Simulation summary

With revTPSS, we obtain for ScAu2 (P6/mmm) (at 3 GPa) a density of electronic states g(E) within roughly 0.2 eV on either side of the Fermi level of 0.764 states/eV per atom and a mean carrier speed at the Fermi energy of 4.404 10⁵ m/s.